{"formula": "Al2Si2O7", "sg": "C2/c", "xc": "AMSET without the carriers' screening of phonons (r2SCAN's bands fitted to HSE06's, with spin-orbit coupling)", "hole mobility at 600 K (AMSET) [cm²/(V s)]": 1, "maximum p-type power factor at 600 K from AMSET [μW/(cm K²)]": 1.6, "thermoelectric power from AMSET for 10¹⁹ holes/cm³ at 600 K [μV K⁻¹]": 550, "dimensionless figure of merit at 600 K, optimized over hole concentration, for an assumed phonon thermal conductivity": 0.10, "AMSET-calculated p-type mobility at 600 K along the axis with the second-highest mobility [cm²/(V s)]": 1, "hole POP scattering rate at 600 K (undoped crystal) [per ps]": 432.7}